{"compound": "monoclinic ZrO2", "space_group": "P2_1/c", "system": "Cu-on-Zr substitution (Cu_Zr), charge 0, spin 1/2, about C1 symmetry, nucleus: Zr with 7 O at 2.05 to 2.28 Å, 2.11 Å from the atom with the most spin", "method": "PBEsol on HSE06 geometries", "remark": "hardly checked against measurements for such a metal; the isotropic part is numerically unsure by about 3 MHz; the isotropic part lacks core polarization", "a_iso(⁹¹Zr) [MHz]": 8.41}